{"formula": "m-zirconia", "case": "Se dopant on an O site, in its lowest form at each charge", "xc": "r2SCAN", "remark": "not checked against measurements", "Ω_rel at q = 0 [Å3]": 4.4, "biaxial strain coefficient of the formation energy, (001) plane, tensile strain positive, charge state q = 0 [meV/%]": -331, "dE_f/dε (uniaxial stress ∥ [100], tensile ε > 0, q = 0) [meV/%]": -11}